First-principles data

Ca₂Mg₂Zn₁₅ (#166) by r2SCAN (remark: metallic, and in good metals electrons carry most of the heat) => B/G 1.66, longitudinal wave velocity 4.70 km/s, transverse wave speed c_T 2.71 km/s, average elastic wave velocity v_m 3.01 km/s, Debye temp. 353 K, κ_min 0.87 W/(m·K)